First-principles data

* dissociation of adsorbed BBB into adsorbed B2 and B on the Co/Si-terminated CoSi(100) surface: harmonic transition-state theory on rev-vdW-DF2 (remark: this method missed its lab check on barriers; the surface itself rearranges; an adsorbed atom has sunk below the surface; the saddle has no imaginary mode on a rigid slab) log10 of the forward rate coefficient in s⁻¹ at 200 °C 2.9, log10 of the forward rate coefficient in s⁻¹ at 300 °C 4.7, log10 of the forward rate coefficient in s⁻¹ at 400 °C 6.0
* Si (Fd-3m) with As on 1.56% of the Si sites (7.7×10²⁰ cm⁻³), periodic array of neutral dopants, at the undoped r2SCAN lattice, no spin-orbit coupling: HSE06 on r²SCAN geometries (remark: this method missed its lab check) calculated ΔE_g (undoped host, same electron density, jellium background) -0.024 eV, m*_e,opt of the undoped host at matched carrier density with jellium compensation 0.351 m_e, Drude plasma frequency of the pristine host with the same electron concentration and a uniform compensating background 1.75 eV
* polar orthorhombic ZrO2 (space group Pca2₁), (001) film, ε_xx = ε_yy = -2%: DFT (LDA) (remark: not checked against measurements) a-axis lattice parameter 5.109 angstrom, cell length b 4.916 angstrom, lattice parameter c 5.105 angstrom
* an isolated pair of neutral He and Fe atoms, lowest electronic state found, positive if the Fe end is positive: scalar-relativistic r²SCAN net electric dipole at a pair distance of 2 Å -1.63 D, net electric dipole at a pair distance of 2.2 Å -1.28 D, net electric dipole at a pair distance of 2.4 Å -0.97 D, net electric dipole at a pair distance of 2.6 Å -0.71 D, net electric dipole at a pair distance of 2.8 Å -0.52 D, net electric dipole at a pair distance of 3 Å -0.37 D
* amorphous oxide with a metal composition of In:Ga:Zn = 2:2:1, O atom (bonded to 2 In, 1 Ga and 1 Zn; 2.99 Å from the defect) at interstitial H (charge +1; as a hydroxyl; nearest metals Ga at 2.3 Å, Ga at 2.3 Å, Zn at 2.4 Å, Zn at 2.5 Å and In at 2.6 Å): LAK on r²SCAN geometries (remark: such values missed their lab check; a learned potential made the glass; includes a lasting rearrangement of the glass) ¹⁷O quadrupolar coupling constant C_Q -1.85 MHz
* gaseous Sn(OH)(Me-amd)⁻, doublet, rearranged, anion of: (N,N'-dimethylacetamidinato)(hydroxo)tin: ωB97X-D3(BJ) Sn–O distance 2.068 angstrom, shortest tin–nitrogen distance 2.192 angstrom
* Al2O3 (amorphous), one H2 molecule, saddle point at one simulation cell's bottleneck, ring of 4 Al + 4 O, centred 1.73 Å from the closest atom of the pristine glass, closest contact H···Al 1.83 Å: r²SCAN+rVV10 (remark: a learned potential made the glass) net molecular charge (Bader) -0.10 e, molecular bond distance d_mol 0.753 angstrom, maximum atomic displacement of the glass 0.26 angstrom, strain energy of the glass network 0.45 eV
* isolated neutral Ga–Sn atom pair, lowest state found, head-on (180° c.m. scattering), c.m. energies: scalar-relativistic PBE0 (remark: not checked against measurements) closest-approach distance at 1 eV 1.977 angstrom, closest-approach distance at 3 eV 1.848 angstrom, closest-approach distance at 10 eV 1.627 angstrom, closest-approach distance at 30 eV 1.383 angstrom, closest-approach distance at 100 eV 1.115 angstrom, closest-approach distance at 300 eV 0.885 angstrom
* gas-phase activation of CH4 by Ru(tmm)(CO)2 leading to the oxidative addition product RuH(CH3)(tmm)(CO)2, tmm: trimethylenemethane: ωB97X-D3(BJ) (remark: a species has a lower, rearranged form) net atomic charge of Ru in the product from Hirshfeld population analysis 0.37 e
* Rh(EtCp)(CO) adsorbed on Rh(111): optB88-vdW//rev-vdW-DF2 (remark: the same calculation in rev-vdW-DF2 missed its lab check) ΔE_form (ref. Rh(s), CH4(g), H2O(g), H2(g)) 6.51 eV
* the reaction CHNH2* → CHNH* + H* on Si-terminated TaSi2(10-12): harmonic transition-state theory on optB88-vdW//rev-vdW-DF2 (remark: the same calculation in rev-vdW-DF2 missed its lab check on barriers; the surface itself rearranges) log10 of the forward rate coefficient in s⁻¹ at 200 °C 4.6, log10 of the forward rate coefficient in s⁻¹ at 300 °C 6.1, log10 of the forward rate coefficient in s⁻¹ at 400 °C 7.2, log10 of the reverse rate coefficient in s⁻¹ per surface site at 300 °C, for unit coverages of the reacting species 3.0
* a-In2O3, In atom (bonded to 6 O; 3.84 Å from the defect) at interstitial H (charge -1; as H on metal; nearest metals In at 1.9 Å, In at 1.9 Å, In at 2.6 Å, In at 2.6 Å and In at 3.8 Å): DFT-r2SCAN (remark: not checked against measurements; a learned potential made the glass; usually not the lowest form at this charge; without the cell's charged background, about 0.2 eV higher per unit of positive charge; with the core hole its sign may differ) In 1s XPS binding energy shift (initial-state approximation) referenced to the mean of all In sites in the defect-free film -0.15 eV, change in the atom's initial-state In 1s binding energy on introducing the defect -0.03 eV
* amorphous WO3 slab with a surface OH density of 4.1 per nm², modeling the native oxide on tungsten, reaction [C4H10O3P]* + Ru(tmm)(CO)3 → [C4H10O3P]Ru(tmm)(CO)2* + CO (Ru(tmm)(CO)3 = tricarbonyl(trimethylenemethane)ruthenium) at a full inhibitor layer of butylphosphonic acid (bound by BuPO3H2 + OH* → PC4H10O3* + H2O; 1.4 per nm²), cell footprint 1.46 nm², gas pressure set to 10 Pa: transition-state theory on rev-vdW-DF2//r²SCAN+rVV10 (remark: not checked against measurements; a structure isn't fully relaxed; from a constrained structure, not a true saddle; its electronic state is in doubt; may be too low, as electrons probably enter the slab's coarsely sampled conduction band; one patch of a glass that a learned potential made; with estimated vibrations) log₁₀ of the net reaction rate per surface site (s⁻¹) at 150 °C, side reactions ignored -18.9, log₁₀ of the net reaction rate per surface site (s⁻¹) at 250 °C, side reactions ignored -15.5, log₁₀ of the net reaction rate per surface site (s⁻¹) at 350 °C, side reactions ignored -13.2
* Si(111) with one F on each top Si atom, etch step (*Si)3SiF + CF3(g) → (*Si)2SiF(CF3) + *Si• (CF3• breaking the Si-Si back bond), in-plane supercell area: 1.15 nm2: RPBE//r²SCAN+rVV10 (remark: not checked against measurements; its electronic state is in doubt) reaction energy ΔE_r from the isolated reactants to the product 0.64 eV
* the aqueous equilibrium [NbO(OH)4(H2O)]⁻ + H2O2 ⇌ [NbO(O2)(OH)2(H2O)2]⁻ + H2O, ligand, in any protonation state: peroxide: PBE0-D3(BJ)/SMD//B3LYP-D4 with 12 explicit outer waters (remark: not checked against measurements, and ωB97M-V/SMD's mean absolute error on binding constants is 1.8 log units) decadic logarithm of K_eq at 25 °C 7.2
* N/RuAl(110) with 12.0 N atoms nm⁻² adsorbed on the originally clean surface, in-plane supercell area: 1.00 nm2: RPBE//r²SCAN+rVV10 (remark: a rebuilt layer, which a real surface needn't reach; r2SCAN+rVV10 missed its lab check on level shifts; r2SCAN+rVV10's magnetism here may be an artefact) surface work function 4.54 eV, work function change upon surface modification -0.04 eV